r2SCAN gives FeLuBC (Pmc2₁, no. 26) a magnetization M of 0.5 μB/atom.
r2SCAN gives trizinc dinitride (R-3m, no. 166) a magnetization M of 0.0 μB/atom.
r²SCAN+D4 predicts that the Sb₂SeBr(0001) surface (R-3m, no. 166) has a surface energy σ of 0.1 J/m2.
r2SCAN gives the (212) surface of FePt2Cu (P4/mmm) a surface energy σ of 2.0 J/m2.
r2SCAN predicts that Ti5In9Ge6 (P21) has a mean atomic volume of 22 Å³/atom.
r²SCAN+rVV10 predicts that Sc₄As₂S₃ (P-1, no. 2) has a mean atomic volume of 21 Å³/atom.
PBEsol gives NbMnN (P4/nmm, no. 129) a shear modulus G of 152 GPa and a Young's modulus (Y) of 387 GPa.
HSE06 gives Ir₂Sc₂FeNa₃O₉ (P-6m2, no. 187) a calculated lowest direct bandgap of 1.09 eV.
HSE06 gives V3AlN (Cmcm) a calculated E_g of 0.0 eV.
r²SCAN+U gives NiBe₄O₅ (Pmn2₁, no. 31) a mean atomic volume of 7 Å³/atom.
r2SCAN predicts that the CuNiLi₄N₂(10-10) surface (P-3m1, no. 164) has an electron work function of 2.1 eV.
r²SCAN+rVV10 predicts that the (10-14) surface of BaCdInBi2 (P63/mmc) has a surface energy σ of 0.6 J/m2.
r2SCAN predicts that CuNi₃Co₃ (Pmma, no. 51) has a max. atomic moment of 2.04 Bohr magnetons, a μ_0M of 1.21 T, an absolute value of the spin polarization at E_F of 61 % and an energy of the lowest non-ferromagnetic order relative to the ferromagnetic state of 11 meV per magnetic atom.
PBEsol+DMFT at 600 K with a fixed double counting, paramagnetic gives NiCu3 (Pm-3m) a band gap of the paramagnetic state from DMFT of 0.0 eV, a DMFT quasiparticle mass enhancement m*/m_b of 1.30, a DMFT Sommerfeld coefficient per mole of formula units of 5.6 mJ/(mol K²), a largest equal-time local moment along one axis in DMFT of 0.95 Bohr magnetons and a largest long-lived local moment along one axis in paramagnetic DMFT of 0.10 Bohr magnetons. In the lab, Cu0.75Ni0.25 (alloy, Fm-3m) shows a band gap of 0 eV (metallic, no gap).
r²SCAN+U predicts that YMo3(BO3)4 (R32) has a calculated density of 4.62 g/cm3 and an energy above the convex hull of competing phases of 51 meV/atom.
r2SCAN predicts that Ru₃VGe₂ (P4/nmm, no. 129) has a shear modulus G of 99 GPa and a Young's modulus (Y) of 262 GPa.
r²SCAN+rVV10 predicts that Cu₄SO₄Se (P2₁3, no. 198) has a calculated lowest direct bandgap of 0.32 eV.
r2SCAN predicts that the TcGaLaO₅(101) surface (Pbam, no. 55) has a surface energy σ of 1.5 J/m2.
r²SCAN+U gives NiGeWO₆ (Pnc2, no. 30) a max. atomic moment of 1.70 Bohr magnetons, a μ_0M of 0.00 T and an energy of the lowest non-ferromagnetic order relative to the ferromagnetic state of -4 meV per magnetic atom.
HSE06 predicts that FeSiN₂ (Pna2₁, no. 33) has a calculated E_g of 3.4 eV.
r²SCAN+rVV10 predicts that ScEuCsF₇ (Cmcm, no. 63) has an E_f of -4.0 eV atom⁻¹.
HSE06 gives V₃BaNS₄ (P2₁, no. 4) a calculated lowest direct bandgap of 1.03 eV and a calculated density of 3.80 g/cm3.
r2SCAN gives ZrAu₂Pt₂O₅ (Pm, no. 6) a calculated density of 12.13 g/cm3, an energy above the convex hull of competing phases of 78 meV/atom, an atomisation energy per atom of 5.15 eV atom⁻¹ and a Fermi-level density of states of 0.11 per eV per atom.
r²SCAN+rVV10 predicts that V₂RuO₇ (C2/m, no. 12) has an E_f of -2.1 eV atom⁻¹.
r2SCAN predicts that Y₃N (P-3m1, no. 164) has a max. atomic moment of 0.44 Bohr magnetons, a μ_0M of 0.00 T, an absolute value of the spin polarization at E_F of 0.00 % and an energy of the lowest non-ferromagnetic order relative to the ferromagnetic state of -13 meV per magnetic atom.
r²SCAN+rVV10 gives VCsS₂ (I4₁22, no. 98) an E_f of -1.1 eV atom⁻¹.
r²SCAN+rVV10 predicts that SnNiSb₂S₆ (Pmn2₁, no. 31) has a calculated lowest direct bandgap of 1.13 eV.
r²SCAN+U predicts that VRbF₃ (P6₃cm, no. 185) has an E_f of -3.0 eV atom⁻¹.
PBEsol predicts that Ni₁₇Fe₁₅ (R-3m, no. 166) has a mean atomic volume of 11 Å³/atom.
G0W0 with spin-orbit coupling gives Nb₂TaN₅ (Cmcm, no. 63) a calculated E_g of 1.6 eV.
r2SCAN predicts that the CrVTiZrGe₂(10-1) surface (P2₁/m, no. 11) has an electron work function of 3.7 eV.
r²SCAN+rVV10 gives Ge5C2F2 (P-1) an E_f of -0.7 eV atom⁻¹.